First-principles data

Co2ZnGe2 (P-3m1, trigonal) by HSE → DOS within ~0.2 eV of EF 0.395 states/eV per atom
TiNi2 (Cmcm, orthorhombic), under uniaxial strain of +2% in the [010] direction, other dimensions fixed by GGA-PBEsol (remark: doubtful: the average over energy may be far from the value at the Fermi level itself, and can even change the other way) → DOS within ~0.2 eV of EF 0.904 states/eV per atom
BaSrPdAl (R3m, rhombohedral) by HSE → DOS within ~0.2 eV of EF 0.809 states/eV per atom, Fermi velocity averaged over the Fermi surface 4.024 10⁵ m/s
V3Mo2 (I4/mmm, tetragonal) by r²SCAN → DOS within ~0.2 eV of EF 0.987 states/eV per atom, Drude plasma energy ħω_p averaged over directions 6.896 eV, in-plane Drude plasma frequency 7.292 eV, Drude ħω_p (c-axis component) 6.026 eV, directionally averaged resistivity–mean free path product 5.915 10⁻¹⁶ Ω m², product of resistivity and electron mean free path in the ab plane 5.266 10⁻¹⁶ Ω m²
WZrS2Se2 (P3m1, trigonal), -0.8% biaxial strain parallel to (0001) by DFT-LDA → DOS within ~0.2 eV of EF 0.261 states/eV per atom
Mg2AsCl (P4/mmm, tetragonal) by vdW-DF2 → DOS within ~0.2 eV of EF 0.162 states/eV per atom, Fermi velocity averaged over the Fermi surface 3.451 10⁵ m/s, modulus of rigidity (Hill average) 27.07 GPa, Young's modulus (Voigt–Reuss–Hill average) 66.39 GPa, elastic modulus C11 66.27 GPa, elastic modulus C12 22.40 GPa
Co4Ni (Immm, orthorhombic) by GGA-PBEsol → DOS within ~0.2 eV of EF 1.095 states/eV per atom, spin polarization near the Fermi level -72.21 %, modulus of rigidity (Hill average) 114.6 GPa, Young's modulus (Voigt–Reuss–Hill average) 296.7 GPa, largest on-site spin moment 1.683 μB, VRH Poisson's ratio 0.294
Mo2CoB2 (Immm, orthorhombic) by HSE → DOS within ~0.2 eV of EF 0.407 states/eV per atom
Ca2Cu2SbAs (P-6m2) by r²SCAN+D3(BJ) → DOS within ~0.2 eV of EF 0.127 states/eV per atom
BaPtCd3 (I4mm, tetragonal), same cell size and shape as BaPtIn3 by r²SCAN → DOS within ~0.2 eV of EF 0.505 states/eV per atom
Mg2Ru3In (Cmmm, orthorhombic) by HSE → DOS within ~0.2 eV of EF 0.721 states/eV per atom
Hf2W3 (R-3m) by GGA-PBEsol → DOS within ~0.2 eV of EF 0.910 states/eV per atom, modulus of rigidity (Hill average) 73.99 GPa, Young's modulus (Voigt–Reuss–Hill average) 198.8 GPa, elastic modulus C11 301.0 GPa, elastic modulus C12 160.5 GPa, elastic modulus C13 163.2 GPa